Computed values

* In₂MgGeN₄ (I4̄2m, tetragonal): r²SCAN volume 13.6 Å³ per atom
* Al4CO4 (Cmc21): derived from the RPA on the volume (on r2SCAN's orbitals) density by the RPA 2.705 g/cm³